{"formula": "ordered SnS0.75Se0.5Te0.75", "sg": "Pm", "case": "uniaxial strain ε = -3.6% along [010]", "xc": "r2SCAN meta-GGA", "density of states within about 0.4 eV of the Fermi energy [states/eV per atom]": 0.267}